Relaxed structures from a DFT study of Ta at the coincidence interface of Ru(0001) with N-terminated WC-type TaN(0001)

They can include metastable forms and reference structures, such as a clean host or a free molecule. Learned potentials proposed many of the starting structures, and made any amorphous part.

A slab (N52Ru95Ta40), relaxed in r2SCAN with the first 42 atoms held:
187
Lattice="10.8172 0 0 -5.4086 9.368 0 0 0 33.39" pbc="T T F"
Ta 4.583 0.255 13.347
Ta -0.413 1.661 13.347
Ta 8.302 3.828 13.335
Ta 3.303 5.285 13.347
Ta 6.23 6.021 13.335
Ta -1.652 6.719 13.335
Ta 7.492 0.954 13.354
Ta 2.491 2.4 13.387
Ta 5.381 3.136 13.359
Ta 0.409 4.535 13.359
Ta 1.243 7.454 13.354
Ta 4.147 8.16 13.354
Ta -3.725 8.898 13.359
N -2.918 5.523 14.436
N 7.064 2.662 14.49
N -0.89 3.343 14.483
N 4.998 4.857 14.483
N -0.022 6.229 14.49
N 5.84 7.677 14.49
N -2.044 8.369 14.483
N 9.161 0.468 14.593
N 1.214 1.15 14.598
N 4.213 1.919 14.598
N 2.047 4.132 14.598
N 2.891 6.958 14.593
N 0.83 9.143 14.593
Ru 2.39 0.808 16.337
Ru 5.179 0.779 16.27
Ru 7.926 0.835 16.33
Ru -0.256 0.883 16.27
Ru 3.921 3.108 16.337
Ru 1.163 3.284 16.337
Ru 2.551 5.538 16.27
Ru 3.827 7.844 16.33
Ru 1.129 7.889 16.33
Ru 6.608 3.131 16.376
Ru -1.511 3.24 16.385
Ru 5.219 5.446 16.385
Ru -2.918 5.523 16.42
Ru -0.2 5.601 16.376
Ru -4.344 7.837 16.376
Ru -1.644 7.882 16.385
N 9.145 0.488 6.51
N 1.24 1.208 6.515
N 4.154 1.928 6.515
N 7.065 2.648 6.507
N -0.841 3.37 6.507
N 2.074 4.09 6.515
N 4.987 4.812 6.507
N -2.919 5.531 6.499
N -0.006 6.25 6.507
N 2.907 6.973 6.511
N 5.818 7.695 6.507
N -2.087 8.411 6.507
N 0.824 9.133 6.511
Ta 4.567 0.24 7.512
Ta 7.479 0.961 7.509
Ta -0.422 1.685 7.511
Ta 2.489 2.402 7.522
Ta 5.399 3.123 7.512
Ta 8.312 3.844 7.501
Ta 0.411 4.561 7.512
Ta 3.324 5.283 7.512
Ta 6.235 6.007 7.501
Ta -1.67 6.725 7.501
Ta 1.243 7.444 7.509
Ta 4.155 8.17 7.509
Ta -3.749 8.891 7.511
N 9.148 0.476 9.092
N 1.247 1.2 9.099
N 4.151 1.922 9.099
N 7.063 2.636 9.089
N -0.834 3.356 9.09
N 2.074 4.076 9.099
N 4.981 4.8 9.09
N -2.918 5.522 9.081
N 0 6.241 9.089
N 2.905 6.964 9.092
N 5.819 7.689 9.089
N -2.083 8.41 9.09
N 0.828 9.126 9.092
Ta 4.573 0.242 10.469
Ta 7.484 0.958 10.468
Ta -0.419 1.676 10.469
Ta 2.491 2.4 10.486
Ta 5.4 3.123 10.469
Ta 8.315 3.838 10.456
Ta 0.41 4.558 10.469
Ta 3.319 5.282 10.469
Ta 6.233 6.005 10.456
Ta -1.667 6.724 10.456
Ta 1.243 7.445 10.468
Ta 4.155 8.164 10.467
Ta -3.746 8.887 10.469
N -2.918 5.522 11.846
N 9.152 0.469 11.89
N 1.253 1.196 11.896
N 4.152 1.93 11.896
N 7.067 2.638 11.869
N -0.836 3.344 11.866
N 2.068 4.074 11.896
N 4.972 4.81 11.866
N -0.003 6.244 11.869
N 2.897 6.965 11.89
N 5.817 7.686 11.869
N -2.072 8.415 11.866
N 0.832 9.134 11.89
Ru 1.136 1.635 18.401
Ru 3.829 1.611 18.401
Ru 6.528 1.603 18.411
Ru 9.246 1.62 18.407
Ru -0.201 3.96 18.441
Ru 2.503 3.956 18.404
Ru 5.184 3.955 18.441
Ru 1.161 6.295 18.412
Ru 3.846 6.306 18.406
Ru -0.213 8.643 18.407
Ru 2.49 8.647 18.39
Ru -2.922 8.66 18.438
Ru 5.19 8.671 18.412
Ru 7.891 3.962 18.46
Ru -1.56 6.299 18.453
Ru 6.547 6.311 18.452
Ru -0.217 0.848 20.539
Ru 5.186 0.831 20.538
Ru 7.896 0.841 20.534
Ru 2.5 5.521 20.544
Ru 1.138 7.862 20.532
Ru 3.843 7.866 20.532
Ru 2.481 0.843 20.566
Ru -1.567 3.185 20.556
Ru 1.145 3.187 20.563
Ru 3.842 3.173 20.562
Ru 6.548 3.175 20.557
Ru -2.918 5.525 20.57
Ru -0.211 5.53 20.564
Ru 5.198 5.521 20.562
Ru -4.279 7.866 20.556
Ru -1.57 7.863 20.556
Ru 1.135 1.621 22.706
Ru 3.842 1.621 22.706
Ru 6.552 1.614 22.697
Ru 9.243 1.613 22.694
Ru -0.215 3.971 22.697
Ru 2.488 3.968 22.71
Ru 5.191 3.97 22.697
Ru 7.897 3.961 22.721
Ru -1.559 6.303 22.702
Ru 1.138 6.307 22.714
Ru 3.839 6.307 22.711
Ru 6.537 6.303 22.702
Ru -2.921 8.649 22.701
Ru -0.21 8.648 22.702
Ru 2.488 8.649 22.701
Ru 5.187 8.647 22.703
Ru -0.219 0.839 24.823
Ru 2.486 0.841 24.834
Ru 5.193 0.839 24.824
Ru -1.567 3.181 24.84
Ru 1.136 3.184 24.828
Ru 3.838 3.182 24.829
Ru 6.542 3.181 24.842
Ru -2.921 5.524 24.846
Ru 2.488 5.525 24.842
Ru -4.276 7.868 24.827
Ru -1.568 7.869 24.827
Ru 1.136 7.868 24.842
Ru 3.838 7.867 24.842
Ru 7.896 0.844 24.853
Ru -0.219 5.522 24.857
Ru 5.195 5.521 24.857
Ru 1.123 1.63 26.873
Ru 3.853 1.63 26.874
Ru 6.521 1.568 26.9
Ru 9.273 1.566 26.9
Ru -0.157 3.971 26.9
Ru 2.488 3.964 26.893
Ru 5.134 3.968 26.901
Ru 1.12 6.299 26.899
Ru 3.856 6.296 26.898
Ru -1.532 6.354 26.899
Ru 6.51 6.354 26.899
Ru -2.922 8.634 26.87
Ru -0.212 8.647 26.89
Ru 5.189 8.646 26.889
Ru 2.488 8.668 26.896
Ta 7.897 3.962 26.965

A slab (N52Ru95Ta40), relaxed in r2SCAN with the first 42 atoms held:
187
Lattice="10.8172 0 0 -5.4086 9.368 0 0 0 33.39" pbc="T T F"
Ta 4.583 0.255 13.347
Ta -0.413 1.661 13.347
Ta 8.302 3.828 13.335
Ta 3.303 5.285 13.347
Ta 6.23 6.021 13.335
Ta -1.652 6.719 13.335
Ta 7.492 0.954 13.354
Ta 2.491 2.4 13.387
Ta 5.381 3.136 13.359
Ta 0.409 4.535 13.359
Ta 1.243 7.454 13.354
Ta 4.147 8.16 13.354
Ta -3.725 8.898 13.359
N -2.918 5.523 14.436
N 7.064 2.662 14.49
N -0.89 3.343 14.483
N 4.998 4.857 14.483
N -0.022 6.229 14.49
N 5.84 7.677 14.49
N -2.044 8.369 14.483
N 9.161 0.468 14.593
N 1.214 1.15 14.598
N 4.213 1.919 14.598
N 2.047 4.132 14.598
N 2.891 6.958 14.593
N 0.83 9.143 14.593
Ru 2.39 0.808 16.337
Ru 5.179 0.779 16.27
Ru 7.926 0.835 16.33
Ru -0.256 0.883 16.27
Ru 3.921 3.108 16.337
Ru 1.163 3.284 16.337
Ru 2.551 5.538 16.27
Ru 3.827 7.844 16.33
Ru 1.129 7.889 16.33
Ru 6.608 3.131 16.376
Ru -1.511 3.24 16.385
Ru 5.219 5.446 16.385
Ru -2.918 5.523 16.42
Ru -0.2 5.601 16.376
Ru -4.344 7.837 16.376
Ru -1.644 7.882 16.385
N 9.145 0.488 6.51
N 1.241 1.208 6.515
N 4.154 1.928 6.515
N 7.064 2.649 6.506
N -0.841 3.369 6.507
N 2.074 4.09 6.515
N 4.987 4.812 6.507
N -2.919 5.531 6.499
N -0.006 6.25 6.507
N 2.907 6.972 6.51
N 5.818 7.695 6.506
N -2.087 8.412 6.507
N 0.825 9.133 6.51
Ta 4.567 0.24 7.512
Ta 7.479 0.962 7.509
Ta -0.422 1.685 7.511
Ta 2.49 2.402 7.522
Ta 5.399 3.124 7.511
Ta 8.312 3.844 7.501
Ta 0.411 4.561 7.511
Ta 3.324 5.283 7.511
Ta 6.235 6.008 7.501
Ta -1.67 6.725 7.501
Ta 1.243 7.444 7.509
Ta 4.155 8.17 7.508
Ta -3.749 8.891 7.511
N 9.148 0.476 9.092
N 1.248 1.2 9.099
N 4.151 1.922 9.099
N 7.063 2.636 9.089
N -0.834 3.355 9.09
N 2.074 4.076 9.099
N 4.981 4.8 9.09
N -2.918 5.522 9.081
N 0 6.241 9.089
N 2.905 6.964 9.092
N 5.819 7.689 9.088
N -2.083 8.41 9.09
N 0.828 9.126 9.092
Ta 4.573 0.242 10.469
Ta 7.484 0.959 10.467
Ta -0.419 1.676 10.469
Ta 2.491 2.4 10.486
Ta 5.4 3.123 10.469
Ta 8.315 3.838 10.456
Ta 0.41 4.558 10.469
Ta 3.319 5.282 10.469
Ta 6.233 6.005 10.456
Ta -1.667 6.724 10.456
Ta 1.242 7.445 10.467
Ta 4.155 8.164 10.467
Ta -3.746 8.887 10.469
N -2.918 5.523 11.845
N 9.152 0.469 11.89
N 1.253 1.196 11.896
N 4.152 1.93 11.896
N 7.067 2.637 11.869
N -0.836 3.344 11.865
N 2.067 4.074 11.896
N 4.972 4.81 11.866
N -0.003 6.244 11.869
N 2.897 6.965 11.89
N 5.817 7.686 11.868
N -2.072 8.415 11.866
N 0.832 9.134 11.89
Ru 1.137 1.635 18.409
Ru 3.831 1.614 18.408
Ru 6.528 1.605 18.416
Ru 9.247 1.62 18.407
Ru -0.203 3.959 18.436
Ru 2.507 3.955 18.407
Ru 5.182 3.953 18.443
Ru 1.16 6.296 18.409
Ru 3.846 6.308 18.41
Ru 6.55 6.311 18.45
Ru -0.212 8.64 18.403
Ru 2.49 8.646 18.391
Ru -2.922 8.658 18.436
Ru 5.191 8.671 18.412
Ru 7.894 3.961 18.45
Ru -1.561 6.298 18.453
Ru -0.216 0.847 20.544
Ru 5.193 0.829 20.533
Ru 7.897 0.839 20.532
Ru 2.502 5.526 20.532
Ru 5.198 5.528 20.55
Ru 1.138 7.86 20.53
Ru 3.846 7.868 20.533
Ru 2.476 0.839 20.556
Ru -1.566 3.187 20.558
Ru 1.14 3.182 20.556
Ru 3.844 3.171 20.588
Ru 6.555 3.171 20.551
Ru -2.915 5.524 20.57
Ru -0.212 5.528 20.557
Ru -4.275 7.864 20.559
Ru -1.57 7.859 20.555
Ru 1.144 1.624 22.711
Ru 3.844 1.597 22.691
Ru 6.54 1.621 22.706
Ru 9.25 1.618 22.706
Ru -0.212 3.961 22.706
Ru 2.473 3.974 22.69
Ru 5.212 3.973 22.683
Ru 7.896 3.959 22.71
Ru -1.564 6.304 22.719
Ru 1.141 6.306 22.706
Ru 3.84 6.299 22.702
Ru 6.544 6.305 22.71
Ru -2.918 8.649 22.706
Ru -0.211 8.649 22.703
Ru 2.489 8.645 22.696
Ru 5.192 8.646 22.709
Ru -0.212 0.841 24.833
Ru 7.894 0.84 24.833
Ru -1.566 3.185 24.846
Ru -2.922 5.522 24.849
Ru -0.211 5.522 24.846
Ru 2.482 5.553 24.85
Ru -4.268 7.864 24.848
Ru -1.567 7.869 24.846
Ru 1.134 7.864 24.844
Ru 3.84 7.861 24.833
Ru 2.467 0.819 24.856
Ru 5.215 0.818 24.85
Ru 1.11 3.173 24.855
Ta 3.839 3.18 24.892
Ru 6.572 3.172 24.854
Ru 5.198 5.551 24.853
Ru 1.129 1.615 26.897
Ru 3.841 1.583 26.934
Ru 6.557 1.614 26.893
Ru 9.251 1.614 26.885
Ru -0.221 3.958 26.895
Ru 2.458 3.981 26.933
Ru 5.227 3.981 26.931
Ru 7.908 3.956 26.893
Ru -1.565 6.306 26.89
Ru 1.14 6.317 26.895
Ru 3.841 6.316 26.893
Ru 6.547 6.313 26.893
Ru -2.927 8.642 26.896
Ru -0.206 8.642 26.894
Ru 2.494 8.649 26.883
Ru 5.188 8.649 26.886
